DFT results

trigonal GaAl₂NP₂ in P3m1 / DFT-PBE / softest optical mode frequency at q = 0 (negative if unstable): 85.31 cm^-1